Computed values

With PBEsol, we obtain for a neutral native oxygen interstitial in rutile-type ZrO2 (periodic cell with 24 atoms) a greatest distance moved by any host atom of 0.506 Å.
With PBE, we obtain for a neutral vacancy on the hafnium sublattice (6-fold site) in a sheet of Hf3S5Te (periodic cell with 27 atoms) (remark: doubtful: a reported test of magnetic order or of stability may not show what is said of it) a greatest distance moved by any host atom of 1.094 Å.
With PBEsol, we obtain for a neutral native lithium interstitial in PbLi8O6 (R-3) (periodic cell with 30 atoms) a greatest distance moved by any host atom of 0.309 Å.
With PBE+D3(BJ), we obtain for a neutral native hafnium interstitial in ordered Hf0.75Ti0.25Se2 (P2/m) (periodic cell with 24 atoms) a greatest distance moved by any host atom of 0.121 Å.
Calculations on a neutral copper interstitial defect in Nb3NaK2O9 (P3m1) (periodic cell with 30 atoms) with PBE yield a greatest distance moved by any host atom of 0.632 Å.
Calculations on a neutral oxygen interstitial defect in Al2Ga2N2AsP (P2) (periodic cell with 32 atoms) with r²SCAN yield a greatest distance moved by any host atom of 0.707 Å.
With PBEsol, we obtain for a neutral Ga interstitial in Ga3PSb2 (P3m1) (24-atom cell) a greatest distance moved by any host atom of 0.136 Å.
With PBE, we obtain for a neutral nitrogen interstitial defect in Be (P63/mmc) (periodic cell with 36 atoms) a greatest distance moved by any host atom of 0.264 Å.
With r²SCAN, we obtain for a neutral copper interstitial defect in scheelite-type ReAgO4 (periodic cell with 24 atoms) a greatest distance moved by any host atom of 0.480 Å.
Calculations on a neutral native scandium interstitial in ScBa6Na (P-6m2) (periodic cell with 24 atoms) with PBE yield a greatest distance moved by any host atom of 0.962 Å.
Calculations on a neutral P interstitial in GaAl2PAs2 (Pm) (24-atom cell) with PBE yield a greatest distance moved by any host atom of 1.312 Å.
With PBEsol, we obtain for a neutral S interstitial in antifluorite Na2S (Fm-3m) (48-atom cell) a greatest distance moved by any host atom of 1.031 Å.
With PBE+D3(BJ), we obtain for a neutral oxygen interstitial defect in 2H-WS2 (biaxially strained by +2% in the (0001) plane, cell of 24 atoms) a greatest distance moved by any host atom of 0.302 Å.
Calculations on a neutral O vacancy (next to 1 Hf) in Pb2HfTiO6 (Cm) (30-atom cell) with PBE yield a greatest distance moved by any host atom of 0.527 Å.
Calculations on a neutral native hydrogen interstitial in Ga2SrH2 (P-3m1) (periodic cell with 30 atoms) with PBE yield a greatest distance moved by any host atom of 0.379 Å.
With PBE, we obtain for a neutral lithium interstitial defect in Sn5SiGe6 (P31m) (periodic cell with 36 atoms) a greatest distance moved by any host atom of 0.068 Å.